Q: What does rev-vdW-DF2 give for the band of the bend of OH bonded to Si (mixed with the Si-O stretch of OH bonded to Si; one mode per cell) at the reacting site after the step O-MoCl3(OH)* + H2O → O-MoCl2(OH)2* + HCl (earlier: MoCl5 binds at O-H and loses Cl as HCl, then H2O replaces the grafted group's Cl with OH, releasing HCl) on SiO2(101) (α-cristobalite, 4.9 single silanols/nm²) (1.6 nm² supercell) (remark: not checked against measurements; the product may have lower forms)?
A: The absolute IR intensity A per cell (E-field perpendicular to the surface) is 0.1 km/mol.